DFT results

Compound, Symmetry, Functional, νTO(Γ) [cm^-1], experiment
cubic ZrO2, -, DFT (PBE), 218, zone-centre TO phonon = 354 cm⁻¹ (fluorite)
rock-salt NaBr, Fm-3m, HSEsol, 137, zone-centre TO phonon = 132.7 cm⁻¹
rock-salt NbC, Fm-3m, r2SCAN+D4, 516, "zone-centre TO phonon = 567 cm⁻¹ (zone-centre optical mode, TO and LO not distinguished)"
rock-salt TiN, Fm-3m, DFT (PBE), 506, -